Calculated properties

[PBE] Ho2MgSi2 [P4/mbm]: calculated density = 6.38 g cm⁻³, energy relative to the most stable decomposition products = -47 meV atom⁻¹, DOS(EF) = 0.32 per eV per atom
[HSE06] Cd₂HgF₆ [P-3m1]: magnetization M = 0.00 μ_B/atom
[PBE] NbTa₂S₆ [P6₃/mcm]: average volume per atom = 22.6 A^3/atom
[r2SCAN] Sr5Ni2O4Cl6 [I4/mmm]: maximum local moment m_max = 1.53 Bohr magnetons, volume magnetization μ0M = 0.00 T
[r2SCAN+rVV10] Au₂KSbP₂ [C2/c]: shear elastic modulus = 17.9 GPa, modulus of elasticity in tension = 48.3 GPa
[PBE] Sn₂Nb [Fddd]: calculated density = 8.01 g cm⁻³, energy relative to the most stable decomposition products = -41 meV atom⁻¹, cohesive energy of the solid = 4.57 eV/atom, DOS(EF) = 0.57 per eV per atom; vs measured: density = 8.08 g/cm³
[RPBE against the same structure] LuSr₂SbO₆ [Fm-3m], compare: structure: DFT-RPBE total energy minus that of the lower structure reported for this attempt = 38 meV atom⁻¹
[HSE06] PtNa₂Se₂ [Cmc2₁]: theoretical minimum direct band gap = 2.40 eV
[r2SCAN] Al₄ZnCoTi [P4/mmm]: heat of formation = -0.43 eV/atom
[r2SCAN] CoAs2 [P21/c]: calculated density = 7.54 g cm⁻³, energy relative to the most stable decomposition products = -24 meV atom⁻¹, cohesive energy of the solid = 3.77 eV/atom; vs measured: density = 7.2 g/cm³ (monoclinic, 298 K)
[r2SCAN+rVV10] BiRh₄Mn₃ [I4/mmm]: heat of formation = -0.37 eV/atom
[r2SCAN+U] Mn₂CoTeO₆ [R3]: average volume per atom = 11.4 A^3/atom
[G₀W₀@r2SCAN] NaPF6 [R-3]: offset of the lowest direct bandgap above the fundamental bandgap in one-shot GW before excitonic corrections = 0.08 eV
[HSEsol] B1 barium selenide: theoretical minimum direct band gap = 2.90 eV, calculated density = 5.08 g cm⁻³, energy relative to the most stable decomposition products = -323 meV atom⁻¹; vs measured: smallest direct gap = 3.66 eV (NaCl type, single crystal, 2 K, direct gap at X point), density = 5.02 g/cm³ (B1)
[r2SCAN+rVV10] HgAg₂GeSe₄ [Pmn2₁]: calculated density = 6.42 g cm⁻³, energy relative to the most stable decomposition products = 15 meV atom⁻¹, cohesive energy of the solid = 2.97 eV/atom
[r2SCAN] Ga₅CoHf [P4/mmm]: magnetization M = 0.00 μ_B/atom